DFT results

Within r2SCAN+rVV10, CsAgF5 (P4/nmm, no. 129) is found to have a largest atomic moment of 0.11 μB, a magnetisation of 0.00 T and a lead of parallel spins over the best other order of -4 meV per magnetic atom.
Within hybrid DFT (HSE06), K2TcO4 (I4/mmm) is found to have a net magnetic moment of 0.00 μB per atom.